Simulation summary

RPBE ΔSCF on r²SCAN+rVV10 geometries predicts that a surface Mo atom (bonded to 10 Mo, and to Si of the adsorbate; 0.1 Å below the adsorbate-free surface's top heavy atom) beside the adsorbed product of the step SiCl4 → SiCl3* + Cl* on uncovered (110) face of molybdenum (coverage = 0.89/nm2) (remark: its lab check passed, but had no case like this; the product may have lower forms) has a core-level Mo 3d5/2 binding energy (from the Fermi level, calibrated to one measured line) of 227.44 eV and a core-level Mo 3d5/2 binding-energy shift (relative to the substrate's own line) of -0.46 eV.